Task: estimate the r²SCAN result for BaSr (space group P-6m2).
Answer: ε″ (interband, 3 eV) 2.5 and ε″ (interband, 5 eV) 1.5

Q: What does r²SCAN give for MgTiPd2 (space group Fm-3m, cubic)?
A: The E_f is -0.61 eV per atom.

Q: What does r2SCAN+U give for Co2Cr3O12 (space group Pbcn, orthorhombic)?
A: The Co 3d orbital occupancy per atom is 6.7, the DOS-weighted average of E − E_VBM over occupied Co 3d states is -4.63 eV, the Cr 3d orbital occupancy per atom is 3.9, the DOS-weighted average of E − E_VBM over occupied Cr 3d states is -3.69 eV, the O 2p orbital occupancy per atom is 4.7 and the DOS-weighted average of E − E_VBM over occupied O 2p states is -2.32 eV.

Q: What does r²SCAN give for CsAl(SO4)2 (space group P-3m1, trigonal)?
A: The O 2p orbital occupancy per atom is 5.0 and the DOS-weighted average of E − E_VBM over occupied O 2p states is -3.10 eV.

Task: estimate the r2SCAN+rVV10 result for FrK5Cl6 (space group C2/m, monoclinic).
Answer: DOS effective mass m_d* of the conduction band 0.43 m_e, conduction band effective density of states N_c at room temperature 7.1e+18 per cm³, E_CB2 − E_CB1 1.71 eV, effective mass of holes 8.5 m_e, m*_DOS,h 10 m_e and valence-band effective DOS at room temperature 7.9e+20 per cm³

Q: What does HSE give for K2SrNi(NO2)6 (space group Fm-3)?
A: The maximum absolute local magnetic moment on Ni (atomic-sphere integration) is 1.63 μ_B.

Q: What does r²SCAN give for Ta2MnAl3 (space group R-3m, rhombohedral)?
A: The logarithmic derivative of the magnetic moment with respect to volume is 1.24 and the bulk modulus (K) is 161 GPa.

Task: estimate the r2SCAN shifted to the HSE06 gap + SOC result for AgPbSbS3 (space group P2_1/c, monoclinic).
Answer: computed offset of the absorption onset above the band gap 0.19 eV, energy at which direct absorption first reaches 10 per micrometre 1.80 eV, direct absorption coefficient at 589 nm 19 per μm and photovoltaic efficiency limit of a 0.5 μm film from direct optical transitions 26.4 %